Computed values

With DFT-r2SCAN, we obtain for monoclinic Li₃InV₂O₈ [C2/m, No. 12] a G of 41 GPa and a Young's modulus E of 105 GPa.